DFT results

At the DFT (r2SCAN) level, an O atom (bonded to 2 In and 1 Ga; 3.24 Å from the defect) at an O vacancy (charge +2; the missing O was bonded to 1 In and 2 Ga; nearest metals Ga at 1.6 Å, Ga at 2.1 Å, In at 2.3 Å, In at 3.3 Å and Zn at 3.6 Å) in amorphous InGaZnO4 (cooled at 270 K/ps) (remark: such values missed their lab check; a learned potential made the glass; includes a lasting rearrangement of the glass) shows a ¹⁷O NMR quadrupolar coupling parameter C_Q of 5.66 MHz and a quadrupolar asymmetry parameter η_Q of 0.34.